compound, method, "calculated excess of the least direct gap over the band gap, by the optimally tuned hybrid [eV]"
perovskite calcium zirconium sulfide, "an optimally tuned hybrid (PBE-based, with a spin-orbit correction)", 0.00